formula	space group	system	functional	remark	result
In-Ga-O in the amorphous phase (In:Ga at. ratio 1:2)	-	O atom (bonded to 2 In and 2 Ga; 2.80 Å from the defect) at an O vacancy holding two H (charge 0; as two H on metals; the missing O was bonded to 3 Ga; nearest metals Ga at 1.9 Å, Ga at 2.3 Å, Ga at 2.4 Å, Ga at 2.9 Å and Ga at 3.0 Å)	HSE06 on r2SCAN geometries	such values missed their lab check; a learned potential made the glass	NQCC C_Q for ¹⁷O 4.37 MHz
amorphous InGaZnO_x (In/Ga/Zn molar ratio 1/4/1)	-	Zn atom (bonded to 4 O at 1.89 to 2.15 Å), defect-free, quenched sample 5	r2SCAN meta-GGA	such values missed their lab check; a learned potential made the glass	⁶⁷Zn C_Q -29.7 MHz; asymmetry parameter of the nuclear quadrupole interaction 0.55
Bi dissolved interstitially in amorphous silicon nitride SiN:H with 20% H	-	charge +3, mean over cells' lowest sites	r2SCAN meta-GGA	this method missed its lab check; the glass is a bond-switching model; the guest binds to a flaw of the glass in some cells	d<sub>NN</sub> of Bi 2.30 Å
rocksalt-structured Al<sub>0.67</sub>Sc<sub>0.33</sub>N with 8.33% of its cation sites taken by Ca and 8.33% by Si	-	stress-free, one quasi-random Al24Sc16Si4Ca4N48 cell	r2SCAN+rVV10	-	effective coordination number of silicon 5.1; mean bond length at Si sites 1.942 Å; effective coordination number of nitrogen 5.2; mean bond length at N sites 2.088 Å
amorphous InGaZnO_x (In/Ga/Zn molar ratio 3/1/1)	-	In atom (bonded to 4 O; 3.64 Å from the defect) at an O vacancy (charge 0; the missing O was bonded to 2 In and 2 Zn; nearest metals In at 1.6 Å, In at 1.8 Å, Zn at 2.3 Å, Zn at 2.5 Å and Zn at 3.2 Å)	r2SCAN meta-GGA	such values missed their lab check, which had only other elements; a learned potential made the glass; includes a lasting rearrangement of the glass	¹¹⁵In NQCC (C_Q) -260 MHz; asymmetry parameter of the nuclear quadrupole interaction 0.16
C	Fd-3m	interstitial F, charge -1, no free-carrier scattering	PBEsol (partly with r2SCAN force constants) + T-matrix and Boltzmann transport	the same calculation in r2SCAN missed its lab check on dopants that give free carriers; may not be converged in the phonon mesh; from a small supercell, whose images affect the defect strongly; rough, as an atom is too loosely held to be harmonic	threshold defect concentration (10% decrease in lattice thermal conductivity κ<sub>lat</sub>, 300 K) 3e+18 cm⁻³; threshold defect concentration (50% decrease in lattice thermal conductivity κ<sub>lat</sub>, 300 K) 4.5e+19 cm⁻³
bare Ru(0001)	-	band of the symmetric Si-C stretch of CH3 bonded to Ru and Si (one mode per cell) at the reacting site before the step Cl* + SiMe3* → SiMe3Cl (earlier: SiMe3Cl dissociates at its bond to Cl), 1.0 nm² cell	DFT (PBEsol)	such values missed their lab check in r2SCAN+rVV10	vibrational frequency in the harmonic approximation 565 1/cm
coherent epitaxial Si<sub>0.5</sub>Ge<sub>0.5</sub> film on Si(001)	-	Ge atom (bonded to 2 Si at 2.39 to 2.62 Å and 2 Ge at 2.45 to 2.51 Å; 3.5 Å from the defect's centre; 2.4 Å into the Si0.5Ge0.5 from the interface) at a Ge vacancy (charge -2; 4.9 Å into the Si0.5Ge0.5 from the interface) in a stack	HSE06 ΔSCF	atoms' shifts narrowly missed their lab check; one small model of the interface	Ge 2p binding energy shift referenced to the average in the interior of defect-free Si<sub>0.5</sub>Ge<sub>0.5</sub> -0.84 eV
reaction SiH<sub>3</sub>N(CH<sub>3</sub>)<sub>2</sub>* → SiH<sub>2</sub>N(CH<sub>3</sub>)<sub>2</sub>* + H* on Ru/Si-terminated CsCl-type RuSi(110) with 3.1 PF<sub>3</sub> per nm² preadsorbed	-	0.97 nm² cell	rev-vdW-DF2	this method missed its lab check on clean surfaces' barriers	transition-state energy relative to the adsorbed reactant 0.25 eV; transition-state energy relative to the gas-phase reactant -1.30 eV; ΔE<sub>a</sub>,app (covered − clean), with gas-phase reference states 0.68 eV
RhSi (rhodium silicide)	Pnma, orthorhombic	helium interstitial defect, under 1 bar of He, if no compound forms	RPBE on rescaled r2SCAN geometries	not checked against measurements	log10 of the equilibrium concentration of dissolved He in atoms per host atom at 100 °C -58.5; log10 of the equilibrium concentration of dissolved He in atoms per host atom at 400 °C -35.5; log10 of the equilibrium concentration of dissolved He in atoms per host atom at 800 °C -24.8
clean m-HfO<sub>2</sub>(001)	-	F atom (bonded to Si) of intact adsorbed SiF4, coverage 0.95 per nm²	PBEsol ΔSCF on r2SCAN+rVV10 geometries	its lab check passed, but had no case like this; the surface is metastable, as it has a lower form; at best metastable, as a reacted form is lower; a bond of the surface opens	F 1s binding energy (referenced to the vacuum level of the adsorbate-free surface, calibrated to one measured line) 692.74 eV
H/Mo(100) with 1.3 H atoms nm⁻² adsorbed on the originally clean surface	-	0.79 nm² cell	r2SCAN+rVV10	r2SCAN+rVV10's magnetism here may be an artefact	back-bond scission count per cell 0
clean W(110) surface	-	C atom (bonded to 3 F and C) of intact adsorbed CF3COOH, coverage 0.88 per nm²	r2SCAN ΔSCF on r2SCAN+rVV10 geometries	its lab check passed, but had no case like this	BE(C 1s) relative to the Fermi edge with single-line experimental calibration 291.71 eV
2H-MoSe<sub>2</sub> (P63/mmc) substitutionally doped with sulfur to 3.2×10²⁰ cm⁻³ (1% of the selenium sites)	-	bulk layered crystal, periodic array of neutral dopants, at the undoped r2SCAN+rVV10 lattice, no spin-orbit coupling	TASK on r2SCAN+rVV10 geometries	not checked against measurements	rms electron–impurity matrix element times supercell volume at momentum transfer 0.76 Å⁻¹, 0.00 eV from the band edge 3 eV Å³
gas-phase dissociative electron attachment e⁻ + TeMe(NiPr2) → Te(NiPr2) + CH3⁻	-	-	CCSD(T)//ωB97X-D3(BJ)	not checked against measurements	thermodynamic energy threshold E<sub>thr</sub> at 0 K 1.97 eV
the gas-phase oxidative addition WCp2 + CH3OH → WH(CH3O)Cp2	-	-	ωB97M-V//ωB97X-D3(BJ)	this method missed its lab check on transition metals' reaction enthalpies; strong spin-orbit coupling is left out	ΔG<sub>r</sub> at 1 bar and 300 °C -42.5 kJ/mol; ΔG<sub>r</sub> at 1 bar and 400 °C -24.4 kJ/mol
HfO<sub>2</sub>/SiO<sub>2</sub> on Si<sub>0.5</sub>Ge<sub>0.5</sub>(001) pseudomorphically strained to Si	-	Si atom (bonded to 3 Ge at 2.36 to 2.38 Å and 1 Si at 2.38 Å; 5.5 Å from the defect's centre; 6.0 Å into the Si0.5Ge0.5 from the Si0.5Ge0.5/SiO2 interface at the channel's upper face) at interstitial H (charge +1; 8.1 Å into the Si0.5Ge0.5 from the Si0.5Ge0.5/SiO2 interface at the channel's lower face) in a stack	PBEsol ΔSCF on HSE06 geometries	atoms' shifts narrowly missed their lab check; one small model of the interface; the alloy is an ordered stand-in; includes a wider rearrangement of the stack; atoms move off their sites; the frozen core made Si's shifts 12% too large in test molecules	XPS binding-energy shift of Si 2p from the same atom's defect-free value 0.16 eV; Si 2p binding-energy shift excluding final-state screening, vs. the same atom with no defect 0.17 eV; final-state (screening) contribution to the Si 2p binding energy shift relative to the same atom in the defect-free structure -0.01 eV
intermetallic Cu<sub>3</sub>Sn	Pmmn, orthorhombic	D0a structure, axes b < c < a, in shear on (010) along [100], other stresses relaxed	r2SCAN meta-GGA	not checked against measurements	engineering shear strain γ<sub>m</sub> corresponding to the stress maximum 17.5 %
a-InGaZnO<sub>4</sub> at a low density of 5.53 g/cm³	-	Zn atom (neighbours O at 1.87 and 1.98 Å; H at 1.59 Å; nearest metal Zn at 2.64 Å; 1.59 Å from the defect) at an O vacancy holding one H (charge -1; as H on metal; the missing O was bonded to 1 Ga and 2 Zn; nearest metals Zn at 1.2 Å, Zn at 1.8 Å, Ga at 1.9 Å, Zn at 3.3 Å and Ga at 3.8 Å)	r2SCAN meta-GGA	such values missed their lab check; a learned potential made the glass; it may ionize in a larger cell; metals trap two of the electrons, and in HSE06 such forms are almost never as stable as charge +1	⁶⁷Zn C_Q 46.4 MHz; asymmetry parameter of the nuclear quadrupole interaction 0.70
reaction CH3OH* → CH3* + OH* on Ir(211) precovered with 1.6 hfac per nm²	-	1.82 nm² cell, hfac: hexafluoroacetylacetonate	harmonic transition-state theory on RPBE//rev-vdW-DF2	any barrier to entering the layer is left out	common logarithm of the reaction probability per surface collision from the gas phase at 300 °C, layer blocking not included -10.9
antipolar orthorhombic (Pbca) Hf0.5Zr0.5O2 with Sr on 3.12% of the cation sites and compensating vacancies on 1.56% of the O sites	-	clamped to the polar phase's (001) plane at -3% biaxial strain, in its own lowest orientation, one quasi-random Zr16Hf15SrO63 cell	r2SCAN+rVV10	-	mean Bader charge on Sr atoms 1.59 e; mean Bader charge on Hf atoms 2.72 e; mean Bader charge on Zr atoms 2.68 e; mean Bader charge on O atoms -1.35 e
hexagonal germania	-	complex formed by a hydrogen interstitial defect and a hafnium-on-germanium substitution, charge 0, spin 1/2, about C1 symmetry, nucleus: O with 2 Ge at 1.73 to 1.80 Å, 1.8 Å from the atom with the most spin	HSE06 hybrid DFT	this charge is never the stable one	principal component of A(¹⁷O) with the smallest absolute value -70.8 MHz; oxygen-17 hyperfine interaction tensor eigenvalue with the middle absolute value -71.7 MHz; ¹⁷O principal hyperfine coupling constant (largest in magnitude) -144 MHz; core correction A<sub>1c</sub> to the ¹⁷O Fermi-contact hyperfine coupling 19.2 MHz
clean Rh(111) surface	-	band of the Co-C stretch of C bonded to Co, O and three Rh (mixed with the symmetric Rh-C stretch of C bonded to Co, O and three Rh; the higher in wavenumber of 2 such; one mode per cell) at the reacting site after the step CoCp(CO)2 → Co(C5H5)(CO)* + CO*, 1.0 nm² cell	rev-vdW-DF2	the product may have lower forms	mean length of the bonds involved in the stretch 1.832 Å
BaF2(111)	-	reaction BaI* + F* + HI(g) → BaI2* + HF(g) at a top Ba atom (originally bonded to 7 F), 1.48 nm² cell	r2SCAN+rVV10	not checked against measurements; a state may be metastable	energy change on ligand uptake -0.18 eV